1. Zr3Cu2Zn (P4/mmm): DFT (r2SCAN) occupation n_4d per Zr atom 3.3, barycentre of the filled part of the Zr 4d band referenced to the Fermi energy -1.85 eV, occupation n_3d per Cu atom 9.6, barycentre of the filled part of the Cu 3d band referenced to the Fermi energy -3.33 eV, occupation n_3d per Zn atom 9.9, barycentre of the filled part of the Zn 3d band referenced to the Fermi energy -7.25 eV
2. VTl₂Se₂F (#11): DFT (r2SCAN) occupation n_6s per Tl atom 1.7, thallium 6s band centre (filled states only, valence band top at zero) -5.12 eV, occupation n_6p per Tl atom 0.7, thallium 6p band centre (filled states only, valence band top at zero) -4.41 eV, occupation n_3d per V atom 3.6, vanadium 3d band centre (filled states only, valence band top at zero) -1.55 eV
3. C₅H₁₁IN₂OS (#2): r2SCAN+rVV10 occupation n_2p per C atom 2.8, carbon 2p band centre (filled states only, valence band top at zero) -5.48 eV, occupation n_1s per H atom 0.6, hydrogen 1s band centre (filled states only, valence band top at zero) -6.14 eV, occupation n_2p per O atom 5.0, oxygen 2p band centre (filled states only, valence band top at zero) -4.53 eV
4. CsTlIn2I8 (R-3): r2SCAN+rVV10 occupation n_5p per Cs atom 6.0, cesium 5p band centre (filled states only, valence band top at zero) -7.48 eV, occupation n_6s per Tl atom 2.0, thallium 6s band centre (filled states only, valence band top at zero) -3.71 eV, occupation n_6p per Tl atom 0.9, occupation n_5s per In atom 1.0
5. Ru₃Sc₃SiP₂ (#189): DFT (r2SCAN) occupation n_3d per Sc atom 1.9, barycentre of the filled part of the Sc 3d band referenced to the Fermi energy -2.82 eV, occupation n_4d per Ru atom 7.5, barycentre of the filled part of the Ru 4d band referenced to the Fermi energy -2.66 eV, occupation n_3p per Si atom 2.8, barycentre of the filled part of the Si 3p band referenced to the Fermi energy -4.20 eV
6. V₂Bi₄O₁₁ (#13): DFT (r2SCAN) occupation n_6s per Bi atom 1.8, bismuth 6s band centre (filled states only, valence band top at zero) -8.14 eV, occupation n_6p per Bi atom 1.3, bismuth 6p band centre (filled states only, valence band top at zero) -3.74 eV, occupation n_3d per V atom 2.9, vanadium 3d band centre (filled states only, valence band top at zero) -3.69 eV
7. C10H10Fe2O6Se2Sn (P-1): r2SCAN+rVV10 occupation n_1s per H atom 0.7, hydrogen 1s band centre (filled states only, valence band top at zero) -5.56 eV, occupation n_2p per C atom 2.7, carbon 2p band centre (filled states only, valence band top at zero) -4.79 eV, occupation n_2p per O atom 4.4, oxygen 2p band centre (filled states only, valence band top at zero) -6.26 eV
8. Ga₄Rh₂CoSc (#166): DFT (r2SCAN) occupation n_4s per Ga atom 1.1, barycentre of the filled part of the Ga 4s band referenced to the Fermi energy -7.22 eV, occupation n_4p per Ga atom 2.2, barycentre of the filled part of the Ga 4p band referenced to the Fermi energy -3.85 eV
9. Al₄Cu₃PdY₂ (#115): DFT (r2SCAN) occupation n_3p per Al atom 2.4, barycentre of the filled part of the Al 3p band referenced to the Fermi energy -2.77 eV
10. AgPdSe4 (P2/m): DFT (r2SCAN) occupation n_4d per Ag atom 9.6, barycentre of the filled part of the Ag 4d band referenced to the Fermi energy -4.85 eV, occupation n_4d per Pd atom 8.8, barycentre of the filled part of the Pd 4d band referenced to the Fermi energy -3.93 eV, occupation n_4p per Se atom 4.3, barycentre of the filled part of the Se 4p band referenced to the Fermi energy -3.52 eV
11. Pu₂BiRb₃Se₆ (#12): r2SCAN+rVV10 occupation n_4p per Rb atom 6.0, rubidium 4p band centre (filled states only, valence band top at zero) -11.34 eV, occupation n_6s per Bi atom 2.0, bismuth 6s band centre (filled states only, valence band top at zero) -10.48 eV, occupation n_6p per Bi atom 2.2, occupation n_6d per Pu atom 2.0
12. In₅Y (#65): DFT (r2SCAN) occupation n_4d per Y atom 2.3, barycentre of the filled part of the Y 4d band referenced to the Fermi energy -2.30 eV, occupation n_5s per In atom 1.2, barycentre of the filled part of the In 5s band referenced to the Fermi energy -5.22 eV, occupation n_5p per In atom 1.9, barycentre of the filled part of the In 5p band referenced to the Fermi energy -3.50 eV